1. perovskite cell of 4 SrTiO3 units with co-substitution of 1 Sr by La and 1 Ti by Al, lowest-energy configuration found, (001) film under +3% biaxial strain, space group P1, pseudocubic axes with a ≤ b: GGA-PBEsol (remark: not checked against measurements; for one orientation of the dopants) lattice parameter a 3.976 Å, cell parameter along the b axis 3.976 Å, unit-cell edge length c 3.785 Å, volume per formula unit 59.82 Å^3, average M–X–M angle between connected octahedra 167.0 deg, maximum deviation of the cell angles from 90° 0.1 deg
2. wurtzite GaN alloyed with Ca and Zr at 8.33% and 8.33% of the cation sites, respectively, (0001)-oriented film at +2% biaxial strain, single Ga40Ca4Zr4N48 special quasirandom structure: LDA (remark: not checked against measurements) lattice parameter a 3.304 Å, cell parameter c 5.105 Å